{"formula": "Cd2SSe4TeZn4", "sg": "P1", "xc": "HISS+SOC", "remark": "doubtful: it includes the strain energy of another functional's geometry", "enthalpy of mixing ΔH_mix from the Cm end members CdZn2SSe2 and CdZn2TeSe2 [meV/atom]": 7.623}
{"formula": "AlInSSe", "sg": "Pm", "xc": "HSE06+D3", "mass per unit volume [g/cm³]": 4.027, "average distance from each atom to its closest neighbor [Å]": 2.426, "unit cell dimension a [Å]": 6.594, "b [Å]": 3.791, "unit-cell edge length c [Å]": 8.661, "lattice angle β of the conventional cell [deg]": 105.6}
{"formula": "Y2CuAgC", "sg": "P4/mmm", "xc": "MS-PBEl", "D(E) averaged from about 0.2 eV below to about 0.2 eV above EF [states/eV per atom]": 0.696}
{"formula": "Pd2PtTa", "sg": "P4/mmm", "xc": "GGA-PBEsol", "heat of formation [eV atom⁻¹]": -0.44}